Calculated properties

TiMo₃S₆Te₂ (P3m1, #156) by r2SCAN+D3(BJ) => calculated bandgap 0.0 eV
RbAgHgS₂ (I4̄m2, #119) by DFT-r2SCAN => effective mass of electrons 0.18 mₑ